First-principles data

Task: estimate the DFT-PBEsol result for half-Heusler CuMgSb (1 1 0) (6.5 Å thick).
Answer: surface energy 0.90 J/m²

Task: estimate the DFT-PBEsol result for SnSr<sub>2</sub>S<sub>3</sub> (0 0 1) in C2/c (11.9 Å thick).
Answer: surface energy 0.48 J/m²

Q: What does optB88-vdW give for Zn<sub>5</sub>NbZr<sub>4</sub> (1 1 0) in P4/mmm (7.1 Å thick) (remark: doubtful: it includes the strain energy of another functional's geometry)?
A: The surface energy is 1.74 J/m².

Task: estimate the DFT-PBEsol result for Na<sub>2</sub>CN<sub>2</sub> (0 1 0) in C2/m (9.9 Å thick).
Answer: surface energy 0.31 J/m²

Q: What does DFT (LDA) give for GaZn<sub>2</sub>Ir<sub>3</sub> (0 1 0) in Cmmm (6.4 Å thick) (remark: doubtful: it includes the strain energy of another functional's geometry)?
A: The surface energy is 2.59 J/m².

Q: What does DFT-r2SCAN give for the (001) surface of La2PdAs in Cmcm (6.5 Å film)?
A: The surface energy is 1.13 J/m².

Q: What does DFT (LDA) give for CuMgP (0 0 1) in P4/nmm (6.1 Å thick) (remark: doubtful: it includes the strain energy of another functional's geometry)?
A: The surface energy is 0.92 J/m².

Task: estimate the DFT-PBEsol result for AuLuSi (11-20) in P-6m2 (6.4 Å thick).
Answer: surface energy 1.56 J/m²

Task: estimate the DFT-PBEsol result for Zn<sub>2</sub>Ti<sub>3</sub>N (0 0 1) in P4<sub>1</sub>32 (8.4 Å thick).
Answer: surface energy 2.38 J/m²

Task: estimate the vdW-DF result for Zn<sub>4</sub>Au<sub>5</sub>Ge (1 0 1) in P4/mmm (9.4 Å thick) (remark: doubtful: it includes the strain energy of another functional's geometry).
Answer: surface energy 1.17 J/m²

Task: estimate the DFT-r2SCAN result for Ni<sub>3</sub>Nb (0001) in R-3m (12.8 Å thick).
Answer: surface energy 2.28 J/m²

Task: estimate the DFT-r2SCAN result for MoYN<sub>3</sub> (1 0 0) in Ama2 (11.2 Å thick).
Answer: surface energy 1.36 J/m²

Task: estimate the DFT (LDA) result for AgFeSc<sub>2</sub> (1 1 0) in P4/mmm (8.8 Å thick) (remark: doubtful).
Answer: surface energy 1.71 J/m²

Task: estimate the DFT-HSE06 result for Sc<sub>2</sub>Te<sub>3</sub> (0001) in R-3c (6.6 Å thick).
Answer: surface energy 0.68 J/m²

Task: estimate the BEEF-vdW result for SnIn<sub>5</sub> (10-10) in R32 (9.9 Å thick) (remark: doubtful: it includes the strain energy of another functional's geometry).
Answer: surface energy 0.33 J/m²

Q: What does r²SCAN+rVV10 give for NbTiZr<sub>2</sub>N<sub>4</sub> (11-20) in P-6m2 (4.6 Å thick) (remark: doubtful: it includes the strain energy of another functional's geometry)?
A: The surface energy is 2.82 J/m².